First-principles data

## free-standing wurtzite (P6_3mc) GaN(0001) slab with 6 cation layers, 2×2 lateral supercell (A = 35 Å²), F⁻ anions added on the positive polar face and H⁺ cations on the negative one, 2 per face
r²SCAN+rVV10 results
remark: not checked against measurements
polar displacement in the film's middle as a share of the bulk's (along the bulk's direction): 86 %
polar displacement of the cations relative to the anions in the film's middle (in-plane magnitude): 0.000 Å
polar displacement of the cations relative to the anions in the film's middle (toward the positive face): 0.550 Å